DFT results

hexagonal LiLa2Ir3 in No. 194 by PBE -> total magnetic moment per atom 0.00 μ_B/atom
cubic Laves phase PuNi2 in No. 227 by r2SCAN -> total magnetic moment per atom 0.00 μ_B/atom
tetragonal LaCu2B2C in No. 139 by r2SCAN -> total magnetic moment per atom 0.00 μ_B/atom
rhombohedral Na2HfI6 in No. 148 by r2SCAN+rVV10 -> total magnetic moment per atom 0.00 μ_B/atom
antifluorite Li2Te by r2SCAN -> total magnetic moment per atom 0.00 μ_B/atom
D022 VNi3 in I4/mmm by r2SCAN -> total magnetic moment per atom 0.00 μ_B/atom
orthorhombic ZnSbO2Cl in No. 63 by r2SCAN+rVV10 -> total magnetic moment per atom 0.00 μ_B/atom
tetragonal ScMg2 in No. 129 by r2SCAN (remark: the magnetic order is undecided) -> total magnetic moment per atom 0.14 μ_B/atom
orthorhombic YAlO3 in No. 63 by r2SCAN -> total magnetic moment per atom 0.00 μ_B/atom
W2CoB2 in Immm by r2SCAN -> total magnetic moment per atom 0.00 μ_B/atom
orthorhombic Ba2InSbSe5 in No. 36 by r2SCAN+rVV10 -> total magnetic moment per atom 0.00 μ_B/atom
tetragonal TiCuH in No. 129 by r2SCAN -> total magnetic moment per atom 0.00 μ_B/atom
rhombohedral EuThN2 in No. 166 by r2SCAN -> total magnetic moment per atom 0.00 μ_B/atom
trigonal GaGeSe in No. 164 by r2SCAN+rVV10 -> total magnetic moment per atom 0.00 μ_B/atom
rhombohedral KSbF6 in No. 148 by r2SCAN -> total magnetic moment per atom 0.00 μ_B/atom
orthorhombic Ba2MgSb2 in No. 62 by r2SCAN+rVV10 -> total magnetic moment per atom 0.00 μ_B/atom
rhombohedral MgCu3ZnIn in No. 160 by r2SCAN -> total magnetic moment per atom 0.00 μ_B/atom
pyrite-type CuS2 by r2SCAN -> total magnetic moment per atom 0.00 μ_B/atom
tetragonal LiLa2Rh2 in No. 127 by r2SCAN (remark: the magnetic order is undecided) -> total magnetic moment per atom 0.08 μ_B/atom
orthorhombic Ba2ScRh3 in No. 71 by r2SCAN -> total magnetic moment per atom 0.00 μ_B/atom
tetragonal KPmF4 in No. 123 by r2SCAN (remark: 4f moments left out) -> total magnetic moment per atom 0.00 μ_B/atom
tetragonal Ce3Ni2B2N3 in No. 139 by r2SCAN -> total magnetic moment per atom 0.19 μ_B/atom
monoclinic Na2SnS3 in No. 12 by r2SCAN+rVV10 -> total magnetic moment per atom 0.00 μ_B/atom
tetragonal LaTe2 in No. 139 by PBE -> total magnetic moment per atom 0.00 μ_B/atom